Calculated properties

- bare Mo(110) vs. amorphous Si₃N₄ (4.3 nm⁻² NH₂, 4.3 nm⁻² NH), initial uptake of MoO2Cl2 after the inhibitor trichloro(propyl)silane (100 Pa; a full layer wherever it stays), 10 Pa precursor partial pressure: transition-state theory on rev-vdW-DF2//r2SCAN+rVV10 (no better than guessing on published processes) (remark: this method missed its lab check on sticking probabilities; first steps on ideal surfaces, not a film's selectivity; one patch of a glass that a learned potential made; the limits are for a further step that takes 1 s or no time; the slab has a lower form; this approach missed its lab check on selectivity; uptake on Mo(110) may be too high; uptake on Si3N4 is rough) lower bound on log10(r_uptake on Mo(110) / r_uptake on Si₃N₄) at 250 °C 4.4, maximum log10 ratio of uptake rates, Mo(110) over Si₃N₄, at 250 °C (upper bound) 10.9